MgPd2Cu (Fm-3m, no. 225)
functional: LDA
ΔEf: -0.48 eV per atom

CaGa2Te4 (Cccm, no. 66)
functional: r²SCAN
ΔEf: -0.82 eV per atom

MgNi2In (P4/mmm, no. 123)
functional: r²SCAN
ΔEf: -0.16 eV per atom

L12 Mn3Ge, [001] axis strained uniaxially by -1.2%
functional: PBEsol
lowest zone-centre optic mode frequency (negative when imaginary): 185.2 cm^-1

BaInPdCd (R3m, no. 160)
functional: HSEsol
density of states within about 0.2 eV of the Fermi energy: 0.531 states/eV per atom
average Fermi velocity: 5.384 10⁵ m/s
isotropic shear modulus μ (Hill approximation): 20.03 GPa
E_Hill: 52.27 GPa
c11: 95.35 GPa
c12: 51.91 GPa

ScY3Ga2N6 (P3m1, no. 156), in the ScIn3Ga2N6 lattice
functional: TASK
calculated lowest direct band-gap energy E_dir: 2.993 eV

AlTeSe (P1, no. 1)
functional: PBEsol
remark: doubtful: the gap is so narrow that the bands may be crossed or inverted
calculated VBM–CBM gap: 0.13 eV

Ti2Pt2InSb (I-42d, no. 122)
functional: PBEsol
lowest zone-centre optic mode frequency (negative when imaginary): 82.81 cm^-1

Zn3WN4 (I-42m)
functional: PET-OMat-S (machine-learned potential)
remark: without LO-TO splitting
highest Γ-point phonon frequency: 852 cm^-1

CsRbV2N4 (F-43m, no. 216)
functional: vdW-DF3-opt2
ΔEf: -0.97 eV per atom

InAlPSb (Pmm2, no. 25), (001)-plane biaxial strain: -1%
functional: PBEsol
calculated VBM–CBM gap: 0.25 eV

perovskite KZnF3
functional: HSE06
calculated VBM–CBM gap: 6.36 eV

VTi2Se6 (R-3, no. 148), in the SnTi2Se6 lattice
functional: PBEsol
density of states within about 0.2 eV of the Fermi energy: 0.603 states/eV per atom
spin polarization near the Fermi level: 74.62 %
largest single-site spin moment (m_max): 1.714 μ_B

KLi4NBr2 (R-3m)
functional: HSE06
CBM effective mass: 0.39 m_e

Ag2CaPbBr6 (R3, no. 146), in the Na2CaPbBr6 lattice
functional: TASK
calculated lowest direct band-gap energy E_dir: 4.218 eV

Al2BPAs2 (P3m1, no. 156)
functional: LDA
CBM effective mass: 0.19 m_e

InSbO3 (Pna21)
functional: r2SCAN+D4
one-third of the trace of the high-frequency dielectric tensor: 4.008
long-wavelength refractive index n∞ averaged over polarisation directions: 2.002

Ti2PtAl3 (P3m1, no. 156)
functional: SevenNet-0 (machine-learned potential)
ΔEf: -0.45 eV per atom

CdZnS2 (I-42d), on the lattice of MgZnS2
functional: r²SCAN
calculated VBM–CBM gap: 2.16 eV

WMoSe3Te (P3m1)
functional: PBEsol+DMFT
highest long-lived on-site d-electron moment in the paramagnetic (PM) phase: 0.040 μ_B
largest unscreened (instantaneous) d-shell local moment: 1.763 μ_B

Pb2CGe (I-42d, no. 122)
functional: MS2
remark: doubtful: it includes the strain energy of another functional's geometry
ΔEf: 0.99 eV per atom

ScRhTe (F-43m, no. 216), ε_biax = +2.25% in the (001) plane, all other strains zero
functional: TPSSh
calculated VBM–CBM gap: 0.67 eV

Y2LuAlO (P4/mmm, no. 123), under an applied pressure of 15 GPa
functional: MS0
mean atomic volume: 18.0 A^3/atom

Al5N3P2 (R-3m, no. 166)
functional: PET-OMAD-S (machine-learned potential)
ΔEf: -0.73 eV per atom